HSE06 on r2SCAN geometries gives a Ga atom (bonded to 4 O; 3.19 Å from the defect) at an O vacancy (charge +2; the missing O was bonded to 3 Ga; nearest metals Ga at 1.8 Å, Ga at 1.9 Å, Ga at 2.6 Å, Ga at 3.2 Å and Ga at 3.3 Å) in amorphous Ga-Zn oxide (Ga:Zn = 5:1) (remark: such values missed their lab check; a learned potential made the glass; includes a lasting rearrangement of the glass) a ⁷¹Ga quadrupole coupling C_Q (eQV_zz/h) of 15.1 MHz.
HSE06 on r2SCAN geometries predicts that a Ga atom (bonded to 6 O at 1.95 to 2.13 Å) in amorphous Ga2O3 (defect-free, quenched sample 8) (remark: such values missed their lab check; a learned potential made the glass) has a ⁷¹Ga quadrupole coupling C_Q (eQV_zz/h) of 15.8 MHz.
LAK on r2SCAN geometries gives a Ga atom (bonded to 4 O; 2.52 Å from the defect) at interstitial H (charge -1; as H on metal; nearest metals In at 1.8 Å, Ga at 2.2 Å, Ga at 2.5 Å, Ga at 2.7 Å and In at 2.8 Å) in non-crystalline In–Ga–Zn oxide with [In]:[Ga]:[Zn] = 1:4:1 (remark: such values missed their lab check; a learned potential made the glass; usually not the lowest form at this charge; includes a lasting rearrangement of the glass) a ⁷¹Ga quadrupole coupling C_Q (eQV_zz/h) of 17.5 MHz.
LAK on r2SCAN geometries predicts that a Ga atom (bonded to 4 O; 3.52 Å from the defect) at an O vacancy (charge 0; the missing O was bonded to 2 Ga and 1 Zn; nearest metals Ga at 1.4 Å, Ga at 1.7 Å, Zn at 2.3 Å, Ga at 3.1 Å and Ga at 3.1 Å) in amorphous Ga-Zn oxide (Ga:Zn = 2:1) (remark: such values missed their lab check; a learned potential made the glass) has a ⁷¹Ga quadrupole coupling C_Q (eQV_zz/h) of 25.5 MHz.